Computed values

* orthorhombic BiK$_2$H (Cmcm): r²SCAN net magnetic moment μ 0.00 μB/atom
* tetragonal InCa$_2$H$_2$ (I4/mmm): GGA-PBEsol net magnetic moment μ 0.09 μB/atom
* cubic Rh$_6$Sc$_2$C (Fm$\bar{3}$m): r²SCAN+rVV10 net magnetic moment μ 0.00 μB/atom
* tetragonal MgAg$_2$F$_4$ (I4/mmm): r²SCAN net magnetic moment μ 0.00 μB/atom